Computed values

| Formula | Symmetry | Functional | Result |
|---|---|---|---|
| Sr4Al5Ge6 | Cmc21 | r2SCAN meta-GGA | shortest Al–Ge distance 2.51 Å; Ge–Ge nearest-neighbor distance 2.59 Å; shortest Sr–Ge distance 3.11 Å |
| Rb3Ca4F12 | Im-3 | r2SCAN meta-GGA | shortest Ca–F distance 2.24 Å; shortest Rb–F distance 3.01 Å |
| CuCa3Sr | Pm-3m, #221 | r2SCAN meta-GGA | shortest Ca–Cu distance 2.89 Å; shortest Sr–Ca distance 4.09 Å |
| Ta3NbGa2B2 | P3m1 | r2SCAN meta-GGA | shortest Ta–B distance 2.22 Å; shortest Nb–B distance 2.23 Å; shortest Ta–Ga distance 2.81 Å; shortest Nb–Ga distance 2.82 Å |
| TlCsGeTe3 | P-1, #2 | r2SCAN+rVV10 | shortest Ge–Te distance 2.54 Å; shortest Tl–Te distance 3.20 Å; shortest Cs–Te distance 3.76 Å |
| Li2CeI6 | P-31m | r2SCAN+rVV10 | shortest Li–I distance 2.99 Å; shortest Ce–I distance 3.02 Å |
| Ta4MnSe8 | P63/mmc, #194 | r2SCAN meta-GGA | shortest Ta–Se distance 2.56 Å; shortest Mn–Se distance 2.64 Å |
| Ru5Ta3 | Cmmm, #65 | r2SCAN meta-GGA | shortest Ta–Ru distance 2.58 Å; Ru–Ru nearest-neighbor distance 2.71 Å |
| Al3Tl2RbF12 | R-3m, #166 | r2SCAN meta-GGA | shortest Al–F distance 1.76 Å; shortest Tl–F distance 2.59 Å; shortest Rb–F distance 2.70 Å |
| In4NiSr | Cmcm, #63 | r2SCAN meta-GGA | shortest Ni–In distance 2.55 Å; In–In nearest-neighbor distance 2.92 Å; shortest Sr–In distance 3.36 Å |
| Sn2Rh2TiZrLi2 | P-4m2, #115 | r2SCAN meta-GGA | shortest Li–Sn distance 2.70 Å; shortest Li–Ti distance 2.70 Å; shortest Rh–Sn distance 2.72 Å; shortest Ti–Rh distance 2.72 Å; shortest Zr–Rh distance 2.78 Å |
| Y4La15Ca | P4/mmm, #123 | r2SCAN meta-GGA | shortest La–Y distance 3.73 Å; La–La nearest-neighbor distance 3.75 Å; shortest Ca–La distance 3.77 Å |
| Hg3Er | P63/mmc, #194 | r2SCAN meta-GGA | shortest Er–Hg distance 3.10 Å |
| AuCdKS2 | P2/c, #13 | r2SCAN+rVV10 | shortest Au–S distance 2.31 Å; shortest Cd–S distance 2.61 Å; shortest K–S distance 3.18 Å |
| OsCaNa2O6 | P21/c, #14 | r2SCAN meta-GGA | shortest Os–O distance 1.84 Å; shortest Ca–O distance 2.28 Å; shortest Na–O distance 2.35 Å |
| Zn4AuPd | C2/m, #12 | r2SCAN meta-GGA | shortest Pd–Zn distance 2.60 Å; shortest Au–Zn distance 2.64 Å |